Ba2CaSr6 [C2/m, monoclinic], (100) surface plane, 12.5 Å thick film
functional: LDA
remark: doubtful: it includes the strain energy of another functional's geometry
surface energy: 0.63 J/m²

Co3Fe4Pd [I4/mmm, tetragonal], (100) surface plane, 3.8 Å thick film
functional: GGA-PBEsol
surface energy: 2.43 J/m²